Computed values

HISS gives near-interface Ga_Si in an a-SiO<sub>2</sub>/a-InGaZnO<sub>4</sub> stack (at a depth of 1.3 Å in amorphous SiO<sub>2</sub> from interface 1, 4-fold coordinated by O) (remark: one site in one model; a metastable level in HSE06; involves a charge at which the stack's own anions bond to each other; the same calculation in HSE06 missed its lab check) an ε(+1/0) − E<sub>VBM</sub>, a-InGaZnO<sub>4</sub> of 1.57 eV.
TASK gives near-interface W_Ga in an a-Al<sub>2</sub>O<sub>3</sub>/a-InGaZnO<sub>4</sub> stack (at a depth of 0.6 Å in amorphous InGaZnO<sub>4</sub> from interface 2, 5-fold coordinated by O) (remark: one site in one model; one charge is only metastable; the glass itself may hold the carrier; an unsure charge correction) an ε(+2/+1) − E<sub>VBM</sub>, a-InGaZnO<sub>4</sub> of 2.78 eV.